Simulation summary

Task: estimate the r²SCAN result for Fe₃Ir₈ in C2/m.
Answer: average Bader volume per Fe atom 9.2 Å^3 and average Bader volume per Ir atom 15.4 Å^3